{"formula": "the reaction Al(N(CH3)2)2(Me-amd)* → Al(N(CH3)2)2* + Me-amd* on Al/Ru-terminated RuAl(110)", "case": "Me-amd: N,N'-dimethylacetamidinate", "xc": "RPBE//rev-vdW-DF2", "remark": "the reactant is unbound in this method, so this means little", "forward barrier Ea,fwd, referenced to the adsorbed reactant [eV]": 0.04}
{"formula": "the reaction CH3OH* → CH3O* + H* on Mo(321) precovered with 6.3 I per nm²", "case": "1.11 nm² cell", "xc": "r²SCAN+rVV10//rev-vdW-DF2", "remark": "the same calculation in rev-vdW-DF2 missed its lab check on clean surfaces' barriers; the layer rearranges into a higher form than its reference, and a lower one may exist", "forward barrier Ea,fwd, referenced to the adsorbed reactant [eV]": 0.44, "reverse activation energy relative to the separately adsorbed products [eV]": 1.84, "ΔΔE_TS (covered − clean, each vs. gas phase) [eV]": 0.41}
{"formula": "CFCCHC(CF2)O* → CF2CCHCCF* + O* step on the (101) face of Al/Cu-terminated θ-CuAl2", "xc": "r²SCAN+rVV10//rev-vdW-DF2", "remark": "the same calculation in rev-vdW-DF2 missed its lab check; the surface itself rearranges", "forward barrier Ea,fwd, referenced to the adsorbed reactant [eV]": 0.77}
{"formula": "elementary step SiH3Cl* → SiH3* + Cl* on the Si termination of tetragonal MoSi2(112) at 16.9 nm⁻² F precoverage", "case": "1.24 nm² cell", "xc": "RPBE//rev-vdW-DF2", "remark": "the surface itself rearranges; the layer has a lower arrangement that the search missed; may include a further rebuilding of the surface; the reactant is unbound in this method, so this means little", "forward barrier Ea,fwd, referenced to the adsorbed reactant [eV]": 3.78}
{"formula": "reaction Ti(CH3CH(CH3)O)* → Ti(CH3CH(CH2)O)* + H* on Si/Ti-terminated Ti5Si3(0001)", "xc": "rev-vdW-DF2", "remark": "this method missed its lab check; the program warned about an electronic state", "forward barrier Ea,fwd, referenced to the adsorbed reactant [eV]": 0.62}
{"formula": "the reaction WO2Cl2* → WOCl2* + O* on Si-terminated tetragonal WSi2(112) precovered with 5.6 I per nm²", "case": "1.24 nm² cell", "xc": "optB88-vdW//rev-vdW-DF2", "remark": "the same calculation in rev-vdW-DF2 missed its lab check on clean surfaces' barriers; the surface itself rearranges; the layer rearranges into a lower form than its reference; an adsorbed state may be short-lived; counts from the reactant's rearranged layer; the top may be too high, as its layer is in a higher form than the reactant's; may include a further rebuilding of the surface", "forward barrier Ea,fwd, referenced to the adsorbed reactant [eV]": 0.69}
{"formula": "the reaction CoH(PF3)4* → CoH(PF3)3* + PF3* on Si-terminated CoSi2(111) precovered with 5.4 Cl per nm²", "case": "1.49 nm² cell", "xc": "r²SCAN+rVV10//rev-vdW-DF2", "remark": "the same calculation in rev-vdW-DF2 missed its lab check on clean surfaces' barriers; the barrier may be too high, as the path starts above the reactants' lowest state; only an estimate, as no saddle converged", "forward barrier Ea,fwd, referenced to the adsorbed reactant [eV]": 2.32, "transition-state level on the energy profile, with the gas-phase reactant as zero [eV]": 1.47, "ΔΔE_TS (covered − clean, each vs. gas phase) [eV]": 0.18}
{"formula": "the reaction Ni(iPr-dad)2* → Ni(iPr-dad)* + iPr-dad* on Al/Ni-terminated NiAl(110) precovered with 21.9 Ni per nm²", "case": "1.64 nm² cell, iPr-dad: 1,4-diisopropyl-1,4-diazabutadiene", "xc": "optB88-vdW//rev-vdW-DF2", "remark": "the same calculation in rev-vdW-DF2 missed its lab check on clean surfaces' barriers; the barrier may be far too high, as the path may not begin at the reactant's lowest pose; the program warned about an electronic state; DFT didn't follow the whole path", "forward barrier Ea,fwd, referenced to the adsorbed reactant [eV]": 0.75, "transition-state level on the energy profile, with the gas-phase reactant as zero [eV]": -2.17}
{"formula": "reaction Rh(hfac)(CO)2* → Rh(CO)2* + hfac* on Rh(111) precovered with 5.7 CO per nm²", "case": "1.57 nm² cell, hfac: hexafluoroacetylacetonate", "xc": "RPBE//rev-vdW-DF2", "remark": "the barrier may be too high, as the path starts above the reactants' lowest state; the reactant is unbound in this method, so this means little", "forward barrier Ea,fwd, referenced to the adsorbed reactant [eV]": 1.01}
{"formula": "the reaction CH3CH2I* → CH2CH2I* + H* on Ru(0001) precovered with 1.3 hfac per nm²", "case": "1.59 nm² cell, hfac: hexafluoroacetylacetonate", "xc": "optB88-vdW//rev-vdW-DF2", "remark": "the same calculation in rev-vdW-DF2 missed its lab check on clean surfaces' barriers; a reactant or product has no intact minimum; further bonds break past the saddle", "forward barrier Ea,fwd, referenced to the adsorbed reactant [eV]": 0.25}
{"formula": "the reaction Ni(CH3CH(CH3)NC(CH3)NC(CH3)CH3)(iPr-amd)* → Ni(iPr-amd)* + CH3CH(CH3)NC(CH3)NC(CH3)CH3* on Al-terminated Ni2Al3(10-11)", "case": "iPr-amd: N,N'-diisopropylacetamidinate", "xc": "optB88-vdW//rev-vdW-DF2", "remark": "the same calculation in rev-vdW-DF2 missed its lab check; the saddle has no imaginary mode on a rigid slab", "forward barrier Ea,fwd, referenced to the adsorbed reactant [eV]": 0.51}
{"formula": "decomposition of SiH3CH3* to CH3* + SiH3* on CH2CHCH2-covered Ni/Si-terminated NiSi(111) at 1.7 CH2CHCH2/nm²", "case": "1.16 nm² cell", "xc": "r²SCAN+rVV10//rev-vdW-DF2", "remark": "the same calculation in rev-vdW-DF2 missed its lab check on clean surfaces' barriers", "forward barrier Ea,fwd, referenced to the adsorbed reactant [eV]": 0.68, "reverse activation energy relative to the separately adsorbed products [eV]": 2.03, "transition-state level on the energy profile, with the gas-phase reactant as zero [eV]": 0.30}